Simulation summary

## gas-phase reaction Si(CH3)3(OC(CH3)(CHC(CH3)(O))) → Hacac + Si(CH2)(CH3)2, Hacac: acetylacetone (enol)
transition-state theory on ωB97M-V//PBE0-D3(BJ) with Lindemann falloff results
remark: this method missed its lab check on main-group rates
log10(k/s⁻¹) at 300 °C and 100 Pa N₂: -14.0

## N out-diffusion at the Al/Ir-terminated IrAl(110) surface, N areal density 2.0 nm⁻², from the energetically preferred site 2.15–4.3 Å below the surface to that in the top 2.15 Å
rev-vdW-DF2 + harmonic transition-state theory results
remark: not checked against measurements; a whole plane shifted sideways, so it may depend on the slab's size
log₁₀[k(200 °C)/s⁻¹]: 9.8
log₁₀[k(300 °C)/s⁻¹]: 10.4
log₁₀[k(400 °C)/s⁻¹]: 10.8

## H diffusion into the Pt(111) surface, the most weakly bound atom of an adsorbed layer of 14.8 H atoms/nm² (7 per cell), with the others left on the surface, from its most stable site on the surface to that up to 2.15 Å deep, no tunneling
RPBE + harmonic transition-state theory on rescaled rev-vdW-DF2 geometries and vibrations results
remark: not checked against measurements
log₁₀[k(200 °C)/s⁻¹]: 3.8
log₁₀[k(300 °C)/s⁻¹]: 5.4
log₁₀[k(400 °C)/s⁻¹]: 6.5

## amorphous SiBCN network in which 8% of the atoms are hydrogen (simulation cell Si₂₈B₂₄N₅₄C₈H₁₀), reaction Si-N + HF → Si-F + H-N of one molecule with one Si-N bond, one typical site with d(Si–N) = 1.74 Å, CN(attacked Si) = 4 N, CN(leaving N) = 1 B + 2 Si, angles at N = 116° and 121° to this bond
transition-state theory on r²SCAN+rVV10 results
remark: not checked against measurements; the glass is a bond-switching model; other bonds change too; this glass's gap and easiest reactions may be those of defects; the attacked bond doesn't fully break; no tunnelling or back reaction
log₁₀ k (k in s⁻¹, from the reactant complex, 400 °C): 8.0
base-10 logarithm of the per-bond reaction rate in s⁻¹ under equilibrium with the gas phase (p = 1 bar, T = 400 °C): -0.4
log₁₀ k (k in s⁻¹, from the reactant complex, 900 °C): 10.1
base-10 logarithm of the per-bond reaction rate in s⁻¹ under equilibrium with the gas phase (p = 1 bar, T = 900 °C): 2.1